Formula	Symmetry	Method	Remark	Formation energy [eV/atom]
monoclinic ordered K₀.₅Rb₁.₅GeAs₂	Cm	rSCAN	doubtful: it includes the strain energy of another functional's geometry	-0.50
monoclinic K₂SrMg₂S₄	C2/m	GGA-PBEsol	-	-1.52
orthorhombic ordered Ga₀.₄Al₀.₆As₀.₆Sb₀.₄	Imm2	MACE-MPA-0+D3(BJ) (machine-learned potential)	-	-0.24
cubic ordered PdAl₁.₇₅In₀.₂₅	P-43m	r2SCAN meta-GGA	-	-0.59
trigonal ZrTiVN₃	P312	PET-OMat-S (machine-learned potential)	-	-1.29
Al7P2AsSb4	R3m	PET-OMAD-S (machine-learned potential)	-	-0.23
GaBrI2	Cm	rVV10	-	-0.90
trigonal InAl₂P₂Sb	P3m1	GGA-PBEsol	-	-0.24
monoclinic Ti₂TaGe₃	P2/m	MACE-MPA-0 (machine-learned potential)	-	-0.25
orthorhombic ZrSi₂C₃	Imm2	r2SCAN meta-GGA	-	-0.18
trigonal Ca₂MnI₆	P-31m	rVV10	-	-1.56
tetragonal ordered HfSn₀.₅Ge₀.₅O₄	I-4m2	MACE-MPA-0+D3(BJ) (machine-learned potential)	-	-2.69
BaSrCdAs2	Cmc21	r2SCAN meta-GGA	-	-1.19
orthorhombic ordered Ta₀.₂₅Nb₀.₇₅	Cmcm	HSE06 hybrid DFT	-	0.00
monoclinic ZnGa₂SeS₃	Cm	r2SCAN meta-GGA	-	-0.86
rhombohedral ordered Zr₀.₇₅Ti₀.₂₅F₂	R3m	PET-MAD-S 1.6+D3(BJ) (machine-learned potential)	-	-3.06
hexagonal LuAuO₂	P6₃/mmc	r2SCAN meta-GGA	-	-2.43
rhombohedral MgAl₂Te₄	R-3m	r2SCAN+D3(BJ)	-	-0.65
rhombohedral Li₄SrSb₂	R-3m	GGA-PBEsol	-	-0.79
cubic CrAg₃Se₄	P-43m	BLYP	doubtful: it includes the strain energy of another functional's geometry	-0.24
Al2PSb	Pmc21	r2SCAN+SOC	doubtful: it includes the strain energy of another functional's geometry	-0.45
rhombohedral ordered Sn₀.₅Ge₀.₂₅Si₀.₂₅	R3m	GGA-PBEsol	-	0.12
orthorhombic Cu₃Zn₂Al	Cmmm	r2SCAN meta-GGA	-	-0.16
monoclinic Ti₃CuAl₂	P2/m	DFT-LDA	doubtful: it includes the strain energy of another functional's geometry	-0.29